First-principles data

Task: estimate the DFT (PBE) result for Mn2OS (P-6m2) (at 10 GPa).
Answer: density of states within about 0.2 eV of the Fermi level 0.697 states/eV per atom, mean Fermi velocity 2.719 10⁵ m/s, spin polarisation near the Fermi level -15.66 % and largest spin moment on one atom 2.526 μB

Q: What does DFT (PBE) give for WC-type MoP (+1.6% [0001] uniaxial strain)?
A: The density of states within about 0.2 eV of the Fermi level is 0.397 states/eV per atom, the mean Fermi velocity is 6.125 10⁵ m/s, the energy relative to the unstrained cell is 4.404 meV/atom and the uniaxial stress, positive in tension is 5.986 GPa.

Q: What does DFT (PBE) give for V2ReRu (Fm-3m) (in the Ta2ReRu lattice)?
A: The density of states within about 0.2 eV of the Fermi level is 1.213 states/eV per atom, the mean Fermi velocity is 2.384 10⁵ m/s and the largest spin moment on one atom is 0.099 μB.

Q: What does DFT (PBE) give for TiWSi4 (Cmmm)?
A: The density of states within about 0.2 eV of the Fermi level is 0.371 states/eV per atom.